LAK run on Li2Pt in P6/mmm, r2SCAN structure (remark: the lattice has imaginary phonons at 295 K in one or more functionals) finished: ballistic conductance per unit area across the (0001) plane = 0.877 ×10¹⁵ S/m², ballistic conductance per unit area across the (10-10) plane = 0.310 ×10¹⁵ S/m², ballistic conductance per unit area across the (11-20) plane = 0.302 ×10¹⁵ S/m², ballistic conductance per unit area across the (10-11) plane = 0.727 ×10¹⁵ S/m²
DFT-r2SCAN run on 4H-carborundum in P63mc, Mg_Si, at the k site of Si, total magnetic moment 3 μ_B for q = +1 and 2 μ_B for q = 0 finished: configuration-coordinate difference ΔQ between the q = +1 and q = 0 equilibrium geometries = 0.57 amu^½ Å, largest single-atom relaxation between charge states +1 and 0 = 0.05 angstrom
transition-state theory on ωB97M-V//r2SCAN+rVV10 run on bare β-Si3N4(0001), reaction Hf(NEtMe)4 → Hf(NEtMe)3* + NEtMe* (dissociative adsorption), 1.50 nm² cell (remark: r2SCAN+rVV10 missed its lab check on barriers) finished: log10(k/s⁻¹) from the adsorbed state at 100 °C = -1.8, log10(k/s⁻¹) from the adsorbed state at 200 °C = 1.4, log10(k/s⁻¹) from the adsorbed state at 300 °C = 3.4, log10(k/s⁻¹) from the adsorbed state at 400 °C = 4.8
RPBE//rev-vdW-DF2 run on elementary step RuO(hfac)* → hfac* + RuO* over Ru(0001), hfac: hexafluoroacetylacetonate (remark: this method puts whole depositions too far uphill) finished: reaction energy for separately adsorbed reactants and products = -0.27 eV
ωB97M-V//ωB97X-D3(BJ) run on gaseous Fe(dmbd), name: (2,3-dimethylbutadiene)iron (remark: the triplet is spin-contaminated, so the true gap may differ much) finished: triplet–quintet electronic energy gap, E(triplet) − E(quintet) = 0.31 eV
PBEsol ΔSCF on r2SCAN+rVV10 geometries run on HfO2(001) (monoclinic, hydroxylated, bridging OH at 7.6 nm⁻²), C atom (in C6H17HfN2O; bonded to 2 H, N and C; one of 2 alike) of the adsorbed product of the step O-Hf(NEtMe)3* + H2O → O-Hf(NEtMe)2(OH)* + HNEtMe (earlier: Hf(NEtMe)4 binds at O-H and loses NEtMe as HNEtMe), 0.95 nm⁻² coverage (remark: not checked against measurements; the product may have lower forms) finished: XPS chemical shift of C 1s vs. C bonded to 2 H, N and C in Hf(NEtMe)4(g) = -0.52 eV
DFT-r2SCAN run on a-InGaZnO4 (cooling rate 3 K/ps), O atom (bonded to 2 In, 1 Ga and 1 Zn; 2.66 Å from the defect) at interstitial H (charge +1; as a hydroxyl; nearest metals Zn at 2.4 Å, Zn at 2.4 Å, In at 2.6 Å, Zn at 2.7 Å and In at 2.9 Å) (remark: such values missed their lab check; a learned potential made the glass) finished: C_Q (e²qQ/h) of ¹⁷O = -2.61 MHz, EFG asymmetry parameter η = 0.11
r2SCAN with HSE06 band edges run on B-Nb2O5 in C2/c, Cr on Nb's site (remark: less sure for a partly filled d or f shell; a charge may not be stable; the host's gap is unsure; this method missed its lab check) finished: acceptor ionization energy (0/-) = 2.24 eV, (0/-) acceptor level below the conduction band = 1.82 eV, (-/2-) double acceptor level above the valence band = 2.28 eV, (-/2-) double acceptor level below the conduction band = 1.78 eV
RPBE ΔSCF on r2SCAN+rVV10 geometries run on bare cubic TaN(100), distorted, C atom (bonded to H, C and N, and to Ta of the surface; one of 2 alike) of intact adsorbed pyridine, coverage 0.65 per nm² (remark: its lab check passed, but had no case like this; the thin slab distorts; the surface is metastable, as it has a lower form; the slab is probably too thin, so it may be 0.4 eV off) finished: C 1s BE (vs. EF, one-point calibration to experiment) = 285.25 eV
HSE06-D3(BJ)//r2SCAN+rVV10 run on SiOCH model surface of methylated a-SiO2 (2.8 Si-CH3/nm², 1.4 OH/nm²), reaction O-H* + Ru(acac)2(CO)2 → O-Ru(acac)(CO)2* + Hacac (Ru(acac)2(CO)2 = bis(acetylacetonato)dicarbonylruthenium), 1.45 nm² of surface per supercell (remark: not checked against measurements; one patch of a glass that a learned potential made; the slab may have a lower form) finished: ΔE_rxn (separated reactants → adsorbed products) = -0.77 eV, reaction energy to the fully separated products, referenced to the separated reactants = 0.91 eV, ΔEr for non-interacting reactants going to non-interacting products, with the surface annealed = 0.54 eV, desorption energy of the gaseous by-product = 1.68 eV
DFT-HSE06 run on ZrO2:Ga,Ta (3.12 and 3.12 cat%, respectively) in the monoclinic P21/c phase, zero stress, one Zr30GaTaO64 special quasirandom structure (SQS) (remark: not checked against measurements) finished: smallest pseudocubic lattice constant = 5.137 angstrom, intermediate edge length of the pseudocubic cell = 5.174 angstrom, longest cell edge in the pseudocubic setting = 5.325 angstrom
DFT-r2SCAN run on asymmetric 85° grain boundary (3 2 -5)/(-2 1 -13) in D023 Al3Zr finished: distance from the center of the largest interstitial hole to the nearest nucleus = 2.28 angstrom
r2SCAN+rVV10 + SOC run on 2H-MoTe2 (monolayer, free-standing), defect: SH_Te (remark: such values missed their lab check) finished: (+/0) donor level above the valence band = 0.58 eV, donor ionization energy (+/0) = 0.46 eV, vacuum-aligned ε(+1/0) = -4.36 eV, acceptor ionization energy (0/-) = 1.15 eV, (0/-) acceptor level below the conduction band = -0.11 eV, vacuum-aligned ε(0/-1) = -3.80 eV
DFT-r2SCAN run on β-Ga2O3 in C2/m, C on O's site next to interstitial H, charge +1, on the O site with 3 Ga at 1.84 to 1.94 Å finished: q_Bader(Ga) for one atom 2.7 Å from the defect center (lower of 2 distinct values at this distance) = 1.82 e, Bader charge of one Ga atom 2.7 Å from the defect center (higher value of the 2 types at that distance) = 1.99 e, mean Bader charge on 2 Ga atoms at 3.2 Å from the defect centre = 1.98 e, Bader effective charge of an individual Ga atom at a distance of 3.4 Å from the defect center = 1.70 e, Bader effective charge of an individual Ga atom at a distance of 3.5 Å from the defect center = 1.91 e, mean Bader charge on 2 O atoms at 3.7 Å from the defect centre = -1.31 e
r2SCAN+rVV10 run on fluorosilicate glass (SiOF) with 7% F (modelled as Si36F8O68), reaction Si-F + HF → Si-F + HF of one molecule with one Si-F bond, at one 1.58 Å bond picked for a low transition state, with the attacked Si bonded to F at 1.58, O at 1.60, O at 1.61 and O at 1.61 Å, and the leaving F to Si at 1.58 Å, the 1st of 2 such (remark: not checked against measurements; the glass is a bond-switching model) finished: insertion energy of the intact molecule from the gas phase to a site beside the bond in the empty glass = -0.48 eV
DFT-r2SCAN run on P-for-Si substitution at the (112)[1-10] symmetric tilt grain boundary in MoSi2 with the C11b structure, one impurity atom per 0.82 nm² (remark: not checked against measurements) finished: Rice-Wang change in work of separation per solute atom, solute at its most stable site on either fracture surface (negative if embrittling) = -0.59 eV, W_sep(segregated) − W_sep(clean), solute at the lowest-energy site on either fracture surface = -0.12 J/m2, ΔE_seg,surf vs substitutional site in bulk MoSi2, most stable site on either fracture surface, negative if bound = -1.37 eV